Simulation summary

ThNi<sub>8</sub>BeSi<sub>4</sub> (Cc, #9) | r²SCAN | net magnetization: 0.00 μB/atom
Sb<sub>2</sub>(NH<sub>3</sub>)NHCl<sub>12</sub> (P1, #1) | r²SCAN+D3 | net magnetization: 0.00 μB/atom
CoMn<sub>3</sub>O<sub>4</sub> (Cmmm, #65) | r²SCAN+U | enthalpy of formation: -1.78 eV/atom
K<sub>2</sub>Al<sub>2</sub>As<sub>2</sub>O<sub>7</sub> (R-3m, #166) | r²SCAN+rVV10 | average volume per atom: 16.4 Å³ per atom
HgNi(CN)2 (C2) | r²SCAN+rVV10 | enthalpy of formation: 0.44 eV/atom
Hf<sub>2</sub>FeCoAs<sub>2</sub> (P-4m2, #115) | PBE | net magnetization: 0.16 μB/atom
ordered Hg<sub>0.5</sub>Cd<sub>0.5</sub>F<sub>2</sub> (Pmc2<sub>1</sub>, #26) | HSE06 | calculated smallest direct gap: 3.54 eV
OH<sub>2</sub>BrCl<sub>3</sub> (Cm, #8) | vdW-DF2 | average volume per atom: 22.5 Å³ per atom
Hf<sub>2</sub>Ti<sub>3</sub>S<sub>2</sub> (C2/m, #12) | r²SCAN | net magnetization: 0.00 μB/atom
L21 ScPd<sub>2</sub>Al | r²SCAN | density: 7.41 g/cm3 | energy relative to competing phases: -34 meV atom⁻¹ | DOS(E<sub>F</sub>): 0.46 per eV per atom
CuZrF6 (P-1) | r²SCAN | density: 3.90 g/cm3 | energy relative to competing phases: 44 meV atom⁻¹ | cohesive energy: 5.03 eV/atom
RbPaS<sub>3</sub> (I4/mcm, #140) | r²SCAN+rVV10 | enthalpy of formation: -1.80 eV/atom
TbHf<sub>2</sub>B<sub>6</sub> (P6/mmm, #191) | PBE | average volume per atom: 10.7 Å³ per atom
Li8Ta2S9 (P-1) | r²SCAN | net magnetization: 0.00 μB/atom
CdAsO<sub>2</sub>Cl (P2<sub>1</sub>, #4) | HSE06+D3 | average volume per atom: 16.7 Å³ per atom
Zr<sub>3</sub>Fe<sub>3</sub>Ga<sub>2</sub>Si (P-62m, #189), non-spin-polarized | PBE | shear modulus G: 80 GPa | E-modulus: 205 GPa
CaPt(CN)2 (Cmcm) | PBE | average volume per atom: 17.7 Å³ per atom
FeOCl·4H<sub>2</sub>O (P4/m, #83) | r²SCAN+rVV10 | density: 1.95 g/cm3 | energy relative to competing phases: 78 meV atom⁻¹ | cohesive energy: 3.69 eV/atom
Na<sub>2</sub>W<sub>4</sub>O<sub>13</sub> (P-1, #2) | HSE06 | calculated smallest direct gap: 3.85 eV
SrRu<sub>2</sub>O<sub>6</sub> (R32, #155) | r²SCAN | average volume per atom: 12.4 Å³ per atom
CsCaBi (P63/mmc) | r²SCAN | net magnetization: 0.00 μB/atom
Pb<sub>2</sub>O<sub>3</sub> (R-3c, #167), gap: HSE06, wavelength: 589, thickness: 500 | r²SCAN with independent particles and HSE06's gap, at 589 nm | sub-direct-gap refractive index n(589 nm): 2.43 | birefringence at 589 nm (if below the direct band gap): 0.074
Cr<sub>2</sub>RuO<sub>6</sub> (P4<sub>2</sub>/mnm, #136) | r²SCAN+U | net magnetization: 0.22 μB/atom
LiBi<sub>3</sub>O<sub>4</sub>I<sub>2</sub> (Amm2, #38) | HSE06 | calculated smallest direct gap: 3.24 eV
Sr4HgCdPb2 (R-3m) | r²SCAN | net magnetization: 0.00 μB/atom
MgTiB2H2 (R3m) | PBE | average volume per atom: 8.4 Å³ per atom
VMn<sub>2</sub>Sb<sub>3</sub> (P6<sub>3</sub>/mcm, #193) | r²SCAN | maximum magnetic moment on an individual atom: 3.95 Bohr magnetons | magnetisation μ<sub>0M</sub>: 0.88 T | modulus of the electron spin polarization P(E<sub>F</sub>): 45 % | magnetic energy difference ΔE = E<sub>other</sub> − E<sub>FM</sub> (lowest-energy other order): 10 meV per magnetic atom
SiPH<sub>6</sub>I (R3m, #160) | r²SCAN+D4 | enthalpy of formation: -0.07 eV/atom
NiCuZn<sub>2</sub> (I4/mmm, #139) | r²SCAN | enthalpy of formation: -0.17 eV/atom
CuNiO<sub>2</sub> (P3<sub>1</sub>21, #152), compare: mixture | LDA against the same mixture | LDA decomposition energy (compound minus competing-phase mixture): 13 meV atom⁻¹
CuMnF<sub>5</sub> (C2/c, #15) | r²SCAN+U+rVV10 | calculated smallest direct gap: 1.34 eV
V<sub>3</sub>F<sub>10</sub> (C2/m, #12) | r²SCAN+U | maximum magnetic moment on an individual atom: 1.54 Bohr magnetons | magnetisation μ<sub>0M</sub>: 0.33 T | magnetic energy difference ΔE = E<sub>other</sub> − E<sub>FM</sub> (lowest-energy other order): 1 meV per magnetic atom